monoclinic GaB2N3 [C2/m, #12] by r²SCAN+rVV10 → electron effective mass 0.60 m_e
CdZnSn4O10 [Amm2] by MACE-MPA-0 (machine-learned potential) → lowest optical phonon at the zone centre (negative if imaginary) 67.22 cm⁻¹